First-principles data

formula; space group; theory; result
intermetallic CaMg3Au2; Pmc21; r2SCAN; "avg. Bader charge (Ca) 1.37 e; avg. Bader charge (Mg) 1.44 e; avg. Bader charge (Au) -2.85 e"
barium rhodium boride BaRh2B2; I4/mmm; r2SCAN; DOS(E_F) 0.22 per eV per atom
Sc3Cu4Sn2; P-62m; r2SCAN; "Bader volume averaged over Sc sites 12.0 Å3; Bader volume averaged over Cu sites 16.8 Å3; Bader volume averaged over Sn sites 28.6 Å3"
intermetallic FePd8Zn2; Immm; r2SCAN; "Pd–Zn nearest-neighbor distance 2.57 Å; Fe–Pd nearest-neighbor distance 2.65 Å"